Calculated properties

GeTe, nanosheet by GGA-PBEsol → electronic DOS in a window of about ±0.4 eV centered on the Fermi energy 0.001 states/eV per atom